formula	system	theory	remark	lg θ$_{eq}$ for molecular adsorption at 250 °C, with no reactions considered
amorphous SiO$_2$ with 4.1 OH/nm²	tetrakis(dimethylamido)titanium adsorbed on a full inhibitor layer of acetic acid (bound by AcOH + OH* → C2H3O2* + H2O; 3.4 per nm²), A = 1.45 nm², P = 10 Pa	transition-state theory on rev-vdW-DF2//r2SCAN+rVV10	not checked against measurements; one patch of a glass that a learned potential made; the slab has a lower form; with estimated vibrations	-9.8
amorphous Si$_3$N$_4$ film surface with NH$_2$ and NH site densities of 4.3 and 4.3 nm⁻², respectively	(cyclopentadienyl)tris(dimethylamido)hafnium adsorbed on a full inhibitor layer of benzotriazole (bound by benzotriazole + NH2* → C6H4N3* + NH3; 3.4 per nm²), A = 1.16 nm², P = 10 Pa	transition-state theory on optB88-vdW//r2SCAN+rVV10	not checked against measurements; one patch of a glass that a learned potential made; the slab has a lower form; with estimated vibrations	-6.4